r2SCAN+rVV10//rev-vdW-DF2 run on solid Mo(C5Me5)(NtBu)Cl2, molecular crystal, space group P212121, 4 formula units per primitive cell (remark: the same calculation in rev-vdW-DF2 missed its lab check on differences between like compounds) finished: vibrationless sublimation energy Δ_subE at 0 K = 117.8 kJ mol⁻¹, latent heat of sublimation at 298 K, estimated by subtracting 2RT from the static energy = 112.9 kJ mol⁻¹